* SnS grown at 300 °C and anion share 1 with Na and Pb doping concentrations of 10^18.52 and 10^18.4 cm⁻³: HSE (33% exact exchange) defect energies in mass action log10 of the holes per cm³ 18.54, log10 of the solubility per cm³ 19.01, supersaturation -0.113 eV
* thallium oxide (Tl₂O) (No. 166): rev-vdW-DF2 formation energy -0.64 eV/atom; vs experiment: formation enthalpy -178 kJ/mol (hexagonal, 298 K)